Simulation summary

With PBE0-D3(BJ)/SMD//B3LYP-D4 with no outer waters, we obtain for the aqueous conversion of [CeF2(H2O)7]²⁺ (tricapped trigonal prismatic, singlet) to [CeF2(H2O)6]²⁺ (dodecahedral, singlet) (balanced by liquid water) (remark: not checked against measurements) a ΔG° at 25 °C of -25.8 kJ/mol.

Calculations on the aqueous conversion of [Cd(C2H5O7P2)(H2O)4]⁻ (octahedral, singlet, ligand bound by 2 phosphoryl O, protonated at alcohol O and phosphoryl O) to [Cd(C2H5O7P2)(H2O)3]⁻ (trigonal bipyramidal, singlet, ligand bound by 2 phosphoryl O, protonated at alcohol O and phosphoryl O) (balanced by liquid water; ligand, in any protonation state: 1-hydroxyethane-1,1-diphosphonate) with ωB97M-V/SMD//B3LYP-D4 with no outer waters (remark: not checked against measurements) yield a ΔG° at 25 °C of 11.8 kJ/mol.

Calculations on the aqueous conversion of [Ru(C2H3O2)2(OH)(H2O)3] (octahedral, doublet, ligand bound by 2 carboxyl O) to [Ru(C2H3O2)2(OH)(H2O)2] (octahedral, doublet, ligand bound by 3 carboxyl O) (balanced by liquid water; ligand, in any protonation state: acetate) with PBE0-D3(BJ)/SMD//B3LYP-D4 with no outer waters (remark: not checked against measurements) yield a ΔG° at 25 °C of 19.8 kJ/mol.

Calculations on the aqueous conversion of [Cd(C6H5O2)(H2O)4]⁺ (distorted octahedral, singlet, ligand bound by 1 phenolic O and 1 phenolic OH, protonated at coordinated phenolic O) to [Cd(C6H5O2)(H2O)5]⁺ (octahedral, singlet, ligand bound by 1 phenolic O, protonated at phenolic O) (balanced by liquid water; ligand, in any protonation state: catecholate) with LC-ωPBE-D3(BJ)/SMD//B3LYP-D4 with no outer waters (remark: not checked against measurements) yield a ΔG° at 25 °C of 9.3 kJ/mol.

With PBE0-D3(BJ)/SMD//B3LYP-D4 with no outer waters, we obtain for the aqueous conversion of [Hf(C5H7O2)2(H2O)4]²⁺ (square antiprismatic, singlet, ligand bound by 4 carbonyl O) to [Hf(C5H7O2)2(H2O)3]²⁺ (capped trigonal prismatic, singlet, ligand bound by 4 carbonyl O) (balanced by liquid water; ligand, in any protonation state: acetylacetonate) (remark: not checked against measurements) a ΔG° at 25 °C of -2.4 kJ/mol.

Calculations on the aqueous conversion of [Ce(C2H4O7P2)(H2O)4]⁻ (roughly pentagonal bipyramidal, doublet, ligand bound by 3 phosphoryl O, protonated at alcohol O) to [Ce(C2H5O7P2)(OH)(H2O)5]⁻ (square antiprismatic, doublet, ligand bound by 2 phosphoryl O, protonated at alcohol O and phosphoryl O) (balanced by liquid water; ligand, in any protonation state: 1-hydroxyethane-1,1-diphosphonate) with r²SCAN-D4/SMD//B3LYP-D4 with no outer waters (remark: not checked against measurements; Ce's f orbital was held fixed, which can move it by several kJ/mol) yield a ΔG° at 25 °C of 16.0 kJ/mol.

With PBE0-D3(BJ)/SMD//B3LYP-D4 with no outer waters, we obtain for the aqueous conversion of [Ba(C2H5O7P2)(H2O)6]⁻ (distorted dodecahedral, singlet, ligand bound by 2 phosphoryl O, protonated at alcohol O and phosphoryl O) to [Ba(C2H5O7P2)(H2O)7]⁻ (capped square antiprismatic, singlet, ligand bound by 2 phosphoryl O, protonated at alcohol O and phosphoryl O) (balanced by liquid water; ligand, in any protonation state: 1-hydroxyethane-1,1-diphosphonate) (remark: not checked against measurements) a ΔG° at 25 °C of 13.1 kJ/mol.

With ωB97M-V/SMD//B3LYP-D4 with no outer waters, we obtain for the aqueous conversion of [Bi(SO4)2(H2O)6]⁻ (distorted dodecahedral, singlet, ligand bound by 2 sulfuryl O) to [Bi(SO4)2(H2O)4]⁻ (pentagonal bipyramidal, singlet, ligand bound by 3 sulfuryl O) (balanced by liquid water; ligand, in any protonation state: sulfate) (remark: not checked against measurements) a ΔG° at 25 °C of -0.4 kJ/mol.